Computed values

amorphous HfO2 with 6.7 OH per 100 Å² of surface, tetraisopropoxohafnium adsorbed on a full inhibitor layer of bis(dimethylamino)dimethylsilane (bound by SiMe2(NMe2)2 + H* → SiC4H12N* + C2H7N; 1.7 per nm²), 1.19 nm² cell; transition-state theory on r²SCAN+rVV10 (remark: not checked against measurements; crowded by its periodic images; one patch of a glass that a learned potential made; with estimated vibrations); Arrhenius Ea for molecular desorption at 250 °C 0.89 eV; log10 of the pre-exponential for desorption of the adsorbed molecule without reaction, in s⁻¹, at 250 °C 19.9; log10(k_des/s⁻¹) for molecular desorption at 150 °C 9.2; log10(k_des/s⁻¹) for molecular desorption at 250 °C 11.3; log10(k_des/s⁻¹) for molecular desorption at 350 °C 12.6
amorphous SiO2 with 4.1 OH per 100 Å² of surface, MoCl5 adsorbed on a full inhibitor layer of benzoic acid (bound by PhCOOH + OH* → C7H5O2* + H2O; 3.4 per nm²), 1.45 nm² cell; transition-state theory on r²SCAN+rVV10 (remark: not checked against measurements; one patch of a glass that a learned potential made; the slab has a lower form; with estimated vibrations); Arrhenius Ea for molecular desorption at 400 °C 0.57 eV; log10 of the pre-exponential for desorption of the adsorbed molecule without reaction, in s⁻¹, at 400 °C 16.5; log10(k_des/s⁻¹) for molecular desorption at 250 °C 11.0; log10(k_des/s⁻¹) for molecular desorption at 400 °C 12.3; log10(k_des/s⁻¹) for molecular desorption at 550 °C 13.0